- La2FeSnO6 (lanthanum iron tin oxide) (space group R-3): PBEsol (remark: not the ground state) maximum spin magnetic moment on a single atom 3.417 μB
- CdFeC2O6 (space group R-3): PBEsol+U maximum spin magnetic moment on a single atom 3.756 μB